According to HSE06 on r2SCAN geometries, an O atom (bonded to 1 In, 1 Ga and 1 Zn; 3.76 Å from the defect) at an O vacancy (charge +2; the missing O was bonded to 1 Ga and 3 Zn; nearest metals Zn at 2.1 Å, Zn at 2.1 Å, Ga at 2.1 Å, Zn at 2.3 Å and Ga at 3.1 Å) in amorphous InGaZnO4 (remark: such values missed their lab check; a learned potential made the glass) has an oxygen-17 quadrupolar coupling C_Q of -4.19 MHz.